Simulation summary

YGa₃ (Pm3̄m, no. 221) by LDA (VWN) (remark: doubtful) => near-Fermi-level density of states (DOS, window half-width ≈ 0.2 eV) 0.427 states/eV per atom, Fermi-surface average of vF 6.761 10⁵ m/s
Ti₄CdC₂As (P6̄m2, no. 187), in the Hf₄CdC₂As lattice by r²SCAN+rVV10 => near-Fermi-level density of states (DOS, window half-width ≈ 0.2 eV) 0.713 states/eV per atom
CsCl-type RhIn by r²SCAN+rVV10 => near-Fermi-level density of states (DOS, window half-width ≈ 0.2 eV) 0.580 states/eV per atom, Fermi-surface average of vF 3.909 10⁵ m/s
CoPd₄In₅ (P4/mmm, no. 123) by PBEsol+SOC => near-Fermi-level density of states (DOS, window half-width ≈ 0.2 eV) 0.404 states/eV per atom, highest spin moment of any atom 0.648 μ_B, largest absolute orbital contribution to an atom's magnetic moment 0.052 μ_B
TiMnCoGa (F4̄3m, no. 216), (001) plane strained biaxially by -2.4%, remaining dimensions unchanged by AM05 => near-Fermi-level density of states (DOS, window half-width ≈ 0.2 eV) 1.018 states/eV per atom, Fermi-surface average of vF 1.375 10⁵ m/s, spin polarization around the Fermi energy -87.12 %, highest spin moment of any atom 0.798 μ_B
VPtSe4 (C2/m) by rev-vdW-DF2 => near-Fermi-level density of states (DOS, window half-width ≈ 0.2 eV) 0.424 states/eV per atom, spin polarization around the Fermi energy 61.97 %, highest spin moment of any atom 1.282 μ_B
Hf₂TiGe (Cmcm, no. 63) by LDA+SOC => near-Fermi-level density of states (DOS, window half-width ≈ 0.2 eV) 0.851 states/eV per atom
Ag₂S₃ (R3̄m, no. 166), pressure: 2.5 GPa by r²SCAN+D4 => near-Fermi-level density of states (DOS, window half-width ≈ 0.2 eV) 0.425 states/eV per atom
ScAgNiGa (P-3m1) by r2SCAN => near-Fermi-level density of states (DOS, window half-width ≈ 0.2 eV) 0.497 states/eV per atom, energy per atom referenced to the P63mc structure 6.39 meV atom⁻¹
FeNiSe (P3̄m1, no. 164) by rev-vdW-DF2 => near-Fermi-level density of states (DOS, window half-width ≈ 0.2 eV) 0.724 states/eV per atom, spin polarization around the Fermi energy -9.47 %, highest spin moment of any atom 2.426 μ_B, magnetocrystalline anisotropy energy (positive for an easy axis) 0.002 meV atom⁻¹, Ku 0.023 MJ/m³, mL (most magnetic element) 0.049 μ_B
chrome carbide (Cmcm, no. 63), -1.2% uniaxial deformation along [010] by PBEsol => near-Fermi-level density of states (DOS, window half-width ≈ 0.2 eV) 0.734 states/eV per atom, energy difference ΔE with respect to the unstrained lattice 1.691 meV atom⁻¹, applied uniaxial stress (σ > 0 for tension) -4.946 GPa
ScPt₅Sb (P4/mmm, no. 123) by WC => near-Fermi-level density of states (DOS, window half-width ≈ 0.2 eV) 0.170 states/eV per atom
TiAg₂Al (P4/mmm, no. 123) by HSE06 => near-Fermi-level density of states (DOS, window half-width ≈ 0.2 eV) 0.386 states/eV per atom, Voigt–Reuss–Hill shear modulus 42.27 GPa, VRH-averaged elastic modulus E 111.8 GPa, stiffness matrix element C11 167.9 GPa, stiffness matrix element C13 95.36 GPa, stiffness matrix element C33 111.3 GPa
CdIn₂GeBi₄ (I4̄2m, no. 121) by SCAN => near-Fermi-level density of states (DOS, window half-width ≈ 0.2 eV) 0.126 states/eV per atom
Ir₃Co₄ (Immm, no. 71), pressure: 6 GPa by r2SCAN => near-Fermi-level density of states (DOS, window half-width ≈ 0.2 eV) 1.200 states/eV per atom, spin polarization around the Fermi energy -29.49 %, highest spin moment of any atom 1.990 μ_B
Hf3Se4Te2 (C2/m), at 0.5 GPa by vdW-DF-cx => near-Fermi-level density of states (DOS, window half-width ≈ 0.2 eV) 0.098 states/eV per atom